Simulation summary

Co₅NiAl₂ in I4/mmm, No. 139
functional: PBEsol+DMFT
theoretical band gap: 0.00 eV

SrMgZn2 in R3m
functional: HSEsol
theoretical band gap: 0.00 eV